Calculated properties

crystal	case	method	remark	barrier along the proposed path, relative to the separately adsorbed reactants [eV]
the reaction Me-amd* + CH3OH* → HMe-amd* + CH3O* on Ru(10-15)	HMe-amd: N,N'-dimethylacetamidine, Me-amd: N,N'-dimethylacetamidinate	optB88-vdW//rev-vdW-DF2	the same calculation in rev-vdW-DF2 missed its lab check; no saddle, as the path falls straight to the products	0.37